| Crystal | Space group | Functional | Result |
|---|---|---|---|
| TiNb14Al | P4/mmm | r2SCAN meta-GGA | Ti 3d partial density of states at the Fermi level per eV per Ti atom 1.60; Nb 4d partial density of states at the Fermi level per eV per Nb atom 1.14; Al 3p partial density of states at the Fermi level per eV per Al atom 0.36 |
| KUSi2O7 | P4/mbm | HSE06 hybrid DFT | maximum magnitude of the atomic-sphere moment μ(U) 0.87 Bohr magnetons |
| Pt5Cu4Ga | No. 123 | r2SCAN meta-GGA | density of states at the Fermi energy 0.47 per eV per atom |
| NaTlGa2Te4 | No. 97 | r2SCAN+rVV10 shifted to the HSE06 gap | refractive index for 589 nm light polarised normal to the c axis 3.83; nc(589 nm) 4.08 |
| Li5RhO4 | No. 10 | r2SCAN meta-GGA | nearest-neighbour Li–O distance 1.84 Å; nearest-neighbour Rh–O distance 2.10 Å |
| NaPtI4 | No. 12 | HSE06 hybrid DFT | calculated min. direct gap 0.85 eV |
| Au5Ga4 | I4/m | r2SCAN meta-GGA | Au 5d partial density of states at the Fermi level per eV per Au atom 0.090; Ga 4s partial density of states at the Fermi level per eV per Ga atom 0.10; Ga 4p partial density of states at the Fermi level per eV per Ga atom 0.41 |
| Ni3ZnC | No. 221 | r2SCAN meta-GGA | lightness in the CIE L*a*b* color space 75; CIELAB a* -2; CIELAB yellow-blue coordinate b* 8; metric chroma C*ab 8 |